DFT results

compound & system & theory & remark & result \\
\hline
an O vacancy near the interface of amorphous Al2O3 on amorphous InGaZnO4 & 1.2 Å into the amorphous Al2O3 from interface 1 & TASK & one site in one model; the defect moves or rebonds away from this site; includes a wider rearrangement of the stack; a lower structure may be missing; the same calculation in HSE06 missed its lab check & thermodynamic transition level ε(+2/0) relative to the valence band maximum of amorphous InGaZnO$_{4}$ 2.41 eV \\
a Si vacancy with added 2 H near the interface of amorphous SiO2 on amorphous InGaZnO4 & 1.8 Å into the amorphous SiO2 from interface 1 & HISS & one site in one model; a metastable level in HSE06; includes a wider rearrangement of the stack; the same calculation in HSE06 missed its lab check & thermodynamic transition level ε(+2/+1) relative to the valence band maximum of amorphous InGaZnO$_{4}$ 2.04 eV; thermodynamic transition level ε(+1/0) relative to the valence band maximum of amorphous InGaZnO$_{4}$ 2.01 eV \\